Calculated properties

formula & space group & case & functional & defect formation enthalpy ΔH_f [eV] \\
\hline
NiPdSi4 & R-3m & neutral Ni monovacancy, 24-atom supercell, referenced to the pure elements & DFT (PBEsol) & 2.34 \\